First-principles data

DFT-r2SCAN gives Hf2GeSeS4 (R3m) a crystallographic density D$_{x}$ of 5.37 g cm⁻³, a decomposition energy (negative if stable) of 17 meV per atom and an atomization energy per atom of 5.28 eV/atom.
DFT-r2SCAN predicts that Sn$_{6}$Ni$_{2}$Co$_{5}$Sb (P6/mmm, no. 191) (ISPIN = 1) has a crystallographic density D$_{x}$ of 8.84 g cm⁻³, an atomization energy per atom of 3.93 eV/atom and a DOS(E$_{F}$) of 0.511 per eV per atom.
DFT-r2SCAN gives ZrNi2P2 (I4/mmm) a crystallographic density D$_{x}$ of 6.97 g cm⁻³, a decomposition energy (negative if stable) of 101 meV per atom, an atomization energy per atom of 5.26 eV/atom and a DOS(E$_{F}$) of 0.30 per eV per atom.
DFT-r2SCAN gives Hf4TiTe4 (I4/m) a crystallographic density D$_{x}$ of 9.86 g cm⁻³, an atomization energy per atom of 5.08 eV/atom and a DOS(E$_{F}$) of 0.539 per eV per atom.
DFT-r2SCAN predicts that Pd$_{4}$LaBaSi$_{4}$ (P4/mmm, no. 123) has a crystallographic density D$_{x}$ of 6.86 g cm⁻³, a decomposition energy (negative if stable) of 61 meV per atom, an atomization energy per atom of 4.91 eV/atom and a DOS(E$_{F}$) of 0.53 per eV per atom.
r2SCAN+rVV10 gives orthorhombic calcium tin nitride (CaSnN₂) (#33) a crystallographic density D$_{x}$ of 4.75 g cm⁻³, a decomposition energy (negative if stable) of 58 meV per atom and an atomization energy per atom of 4.44 eV/atom.
r2SCAN+rVV10 predicts that MgSrCl$_{4}$ (I4$_{1}$/a, no. 88) has a crystallographic density D$_{x}$ of 2.74 g cm⁻³, a decomposition energy (negative if stable) of 32 meV per atom and an atomization energy per atom of 4.05 eV/atom.
DFT-r2SCAN predicts that Cd2Si2SbAs3 (C2) has a crystallographic density D$_{x}$ of 5.12 g cm⁻³, a decomposition energy (negative if stable) of 31 meV per atom and an atomization energy per atom of 2.96 eV/atom.
r2SCAN+U gives Cu$_{2}$YO$_{4}$ (C2/c, no. 15) a crystallographic density D$_{x}$ of 6.11 g cm⁻³ and a decomposition energy (negative if stable) of -43 meV per atom.
r2SCAN+U+rVV10 gives Mo$_{2}$HfK$_{2}$O$_{9}$ (P4$_{2}$/m, no. 84) a crystallographic density D$_{x}$ of 3.04 g cm⁻³ and a decomposition energy (negative if stable) of 125 meV per atom.
r2SCAN+rVV10 predicts that Chevrel-phase Mo$_{6}$ThS$_{8}$ has a crystallographic density D$_{x}$ of 6.50 g cm⁻³, a decomposition energy (negative if stable) of -33 meV per atom and an atomization energy per atom of 5.58 eV/atom.
DFT-r2SCAN predicts that Ir$_{8}$Pb$_{3}$Sr$_{9}$O$_{36}$ (R3, no. 146) has a crystallographic density D$_{x}$ of 7.78 g cm⁻³ and an atomization energy per atom of 4.91 eV/atom.
DFT-r2SCAN predicts that Zn2RhO4 (Imma) has a crystallographic density D$_{x}$ of 6.48 g cm⁻³, a decomposition energy (negative if stable) of 53 meV per atom, an atomization energy per atom of 4.09 eV/atom and a DOS(E$_{F}$) of 0.35 per eV per atom.
DFT-r2SCAN gives Sn$_{10}$AgIr$_{11}$Te$_{2}$ (P$\bar{3}$m1, no. 164) a crystallographic density D$_{x}$ of 12.67 g cm⁻³, a decomposition energy (negative if stable) of 59 meV per atom, an atomization energy per atom of 5.14 eV/atom and a DOS(E$_{F}$) of 0.41 per eV per atom.
DFT-r2SCAN gives Bi6Ti4O17 (P1) a crystallographic density D$_{x}$ of 7.80 g cm⁻³, a decomposition energy (negative if stable) of 23 meV per atom and an atomization energy per atom of 5.18 eV/atom.
DFT-r2SCAN predicts that Pt$_{3}$Mo (C2/m, no. 12) has a crystallographic density D$_{x}$ of 18.63 g cm⁻³, a decomposition energy (negative if stable) of 11 meV per atom, an atomization energy per atom of 5.98 eV/atom and a DOS(E$_{F}$) of 0.73 per eV per atom.